{"compound": "electron-induced heterolytic cleavage SiF2I2 → SiF2I⁺ + I⁻ in the gas phase", "method": "CCSD(T)//ωB97X-D3(BJ)", "remark": "not checked against measurements", "0 K thermochemical threshold energy [eV]": 8.28}
{"compound": "gas-phase DEA channel TiCl2(NH2)2 + e⁻ → TiCl2(NH2)⁻ + NH2", "method": "B2GP-PLYP-D3(BJ)//ωB97X-D3(BJ)", "remark": "not checked against measurements", "0 K thermochemical threshold energy [eV]": 2.36}
{"compound": "the gas-phase dissociative ionization e⁻ + BH2I → BHI⁺ + H + 2 e⁻", "method": "B2GP-PLYP-D3(BJ)//ωB97X-D3(BJ)", "remark": "not checked against measurements", "0 K thermochemical threshold energy [eV]": 11.57}
{"compound": "electron-impact ion-pair formation from gas-phase ZnCl2(AsH3) producing ZnCl2⁻ and AsH3⁺", "method": "PBE0-D3(BJ)//ωB97X-D3(BJ)", "remark": "not checked against measurements", "0 K thermochemical threshold energy [eV]": 8.90}
{"compound": "electron-impact dissociative attachment of Mo(O)H2 gas forming Mo(O)H and H⁻", "method": "B2GP-PLYP-D3(BJ)//ωB97X-D3(BJ)", "remark": "not checked against measurements", "0 K thermochemical threshold energy [eV]": 2.41}
{"compound": "the gas-phase dissociative electron attachment e⁻ + MoCpF → MoCp⁻ + F", "method": "r²SCAN-D4//ωB97X-D3(BJ)", "remark": "not checked against measurements", "0 K thermochemical threshold energy [eV]": 5.41}
{"compound": "CrCl⁺ + Cl + 2e⁻ channel in electron ionization of gaseous CrCl2", "method": "PBE0-D3(BJ)//ωB97X-D3(BJ)", "remark": "not checked against measurements", "0 K thermochemical threshold energy [eV]": 12.08}
{"compound": "the gas-phase dissociative ionization e⁻ + Sb(vinyl)Cl2 → SbCl2 + C2H3⁺ + 2 e⁻", "method": "PBE0-D3(BJ)//ωB97X-D3(BJ)", "remark": "not checked against measurements", "0 K thermochemical threshold energy [eV]": 11.46}